{"formula": "ordered In0.5Al1.5NSb", "sg": "Cmm2", "xc": "BLYP", "remark": "doubtful: it includes the strain energy of another functional's geometry", "formation energy [eV atom⁻¹]": -0.42}
{"formula": "BaTiSe3", "sg": "P4mm", "xc": "WC", "remark": "doubtful: it includes the strain energy of another functional's geometry", "formation energy [eV atom⁻¹]": -1.50}
{"formula": "CsMg2Sn2As3", "sg": "Pmmm", "xc": "DFT (PBEsol)", "formation energy [eV atom⁻¹]": -0.31}
{"formula": "Li6PSe5Cl", "sg": "F-43m", "xc": "LAK", "formation energy [eV atom⁻¹]": -1.08}
{"formula": "ordered Cr3Sn0.5Si0.5", "sg": "P3", "xc": "DFT (PBEsol)", "formation energy [eV atom⁻¹]": -0.08}
{"formula": "MnGaAl", "sg": "P42/mmc", "xc": "DFT (r2SCAN)", "formation energy [eV atom⁻¹]": -0.17}
{"formula": "NaMg3CdP3", "sg": "Pmm2", "xc": "hybrid DFT (HSE06)", "remark": "doubtful: it includes the strain energy of another functional's geometry", "formation energy [eV atom⁻¹]": -0.51}
{"formula": "LiCuGa2Se2S2", "sg": "C2", "xc": "PET-OMAD-S+D3(BJ) (machine-learned potential)", "formation energy [eV atom⁻¹]": -0.76}
{"formula": "Pd4Te3SeI8", "sg": "Cm", "xc": "MACE-MPA-0+D3(BJ) (machine-learned potential)", "formation energy [eV atom⁻¹]": -0.45}
{"formula": "Zr4SnC2Sb", "sg": "P-6m2", "xc": "PET-OMat-S (machine-learned potential)", "formation energy [eV atom⁻¹]": -0.84}
{"formula": "AgAuZnSiTe4", "sg": "I-4", "xc": "DFT (PBEsol)", "formation energy [eV atom⁻¹]": -0.08}
{"formula": "Y6C2N", "sg": "C2/m", "xc": "DFT (PBEsol)", "formation energy [eV atom⁻¹]": -0.64}